We ran r2SCANh on CdCrF6 (space group R-3) and found that its computed gap between the highest occupied and lowest unoccupied levels is 2.183 eV and its maximum local spin moment is 1.743 μB.